Computed values

HZO [Pc], pair made of Mg at the Hf position and the H interstitial ($\mathrm{Mg_{Hf}}$–$\mathrm{H_{i}}$), polar orthorhombic phase, Hf and Zr in alternate (001) planes, charge -1, C1 symmetry, local vibrational mode: the 2nd highest of 2, a bend or wag of H across its bond to O | HSE06 at r2SCAN's lattice | harmonic vibrational wavenumber 916 1/cm
polar orthorhombic (Pca21) ZrO$_2$ with Gd on 6.25% of the cation sites and compensating vacancies on 1.56% of the O sites, film orientation (111), biaxial strain 0%, alloy model: one Zr$_{30}$Gd$_2$O$_{63}$ SQS, domain state: single, tensor axes: 1 = long axis, 3 = P direction from the fluorite reference | r2SCAN (remark: not checked against measurements) | stiffness coefficient C44 74 GPa | stiffness coefficient C55 71 GPa | stiffness coefficient C66 106 GPa
sulfur-doped GaAs (F-43m) with a dopant concentration of 6.9×10²⁰ atoms/cm³ (3.12% of the arsenic replaced), neutral dopants on a regular lattice, r2SCAN cell of the dopant-free crystal, SOC off | LAK on r2SCAN geometries (remark: not checked against measurements; the sampled k-points may miss some valleys) | E$_F$ − E$_C$ (undoped host with the same number of electrons in jellium) 0.592 eV
adsorbate-free monoclinic HfO$_2$(001) surface, ordered monolayer of the sulfonic acid C4H10O3S (R-SO3H → RSO3* + H*, R = butyl, H* on a surface anion), coverage 2.53 molecules nm⁻², 2 per surface cell | optB88-vdW on rev-vdW-DF2 geometries (remark: not checked against measurements; includes a rearrangement of the surface) | reaction energy per molecule relative to the uncoated surface and gas-phase molecules (negative = favorable) -3.48 eV
the (31-41) twin boundary in hcp Ti | RPBE (remark: the same calculation in r2SCAN missed its lab check; may depend on the cell's size; the boundary is a wide layer) | grain boundary energy 0.579 J m-2
V_N near the interface of coherently strained Al$_{0.25}$Ga$_{0.75}$N on GaN(0001), 6.1 Å into the Al$_{0.25}$Ga$_{0.75}$N from interface 1, the Ga-face (0001) of GaN against Al$_{0.25}$Ga$_{0.75}$N, site bonded to 1 Al + 3 Ga | HSE06 (remark: one site in one model; a metastable level; this method missed its lab check) | vertical trap level above E$_V$ of GaN, charge state +3 → +2 1.56 eV | E$_{relax}$ after vertical transition (+3 → +2) 1.02 eV | mass-weighted displacement ΔQ between charge states +3 and +2 3.9 amu^½ Å
Co substituting for Al at the Σ5 (210)[001] symmetric tilt grain boundary in L12 Al3Sc, one solute atom per 1.12 nm² | RPBE (remark: not checked against measurements) | impurity segregation energy at the most favourable site with respect to a substitutional lattice site in bulk Al$_3$Sc (negative = exothermic) -0.95 eV
(101) surface of α-cristobalite SiO$_2$ with 4.9 F/nm², ligand transfer F* + In(CH3)3 → CH3* + InF(CH3)2, which hands CH3 to a top Si atom (originally bonded to 3 O and 1 F), 1.63 nm² surface cell | RPBE//r2SCAN+rVV10 (remark: r2SCAN+rVV10 missed its lab check on barriers) | activation barrier relative to the adsorbed state 1.21 eV | transition-state energy vs. reactants at infinite separation 1.48 eV | reverse barrier from the adsorbed products 1.39 eV | max_(i<j) (E$_j$ − E$_i$) along the reaction path, including desorption 1.48 eV
Br atom loss from gaseous HOBr to form OH | CCSD(T)//ωB97X-D3(BJ) (remark: not checked against measurements) | dissociation energy at 0 K 2.07 eV
In$_2$O$_3$ (amorphous), In atom (bonded to 5 O at 2.05 to 2.30 Å), defect-free, melt-quenched sample 2 | r2SCAN (remark: such values missed their lab check, which had only other elements; a learned potential made the glass) | QCC C_Q for In-115 -119 MHz | asymmetry parameter η of the electric field gradient tensor 0.50
HfO$_2$ (polar orthorhombic, Pca2_1) co-doped with Al on 12.5% and Si on 6.25% of cation sites, with charge-compensating vacancies on 3.12% of the O sublattice, stress-free, Hf$_{26}$Al$_4$Si$_2$O$_{62}$ SQS supercell, one configuration | r2SCAN+rVV10 | ⟨ε^S⟩, static relative permittivity 23.1 | static relative permittivity ε$_r$ along the long axis a at constant strain 17.9 | constant-strain static dielectric constant, b-axis component 24.1 | static relative permittivity ε$_r$ along the polar c-axis at constant strain 27.3
HCO* on Pt(111) | rev-vdW-DF2 | minimum adsorbate–surface C–Pt distance 1.98 Å | length of the C–H bond in the adsorbed state 1.12 Å | length of the C–O bond in the adsorbed state 1.20 Å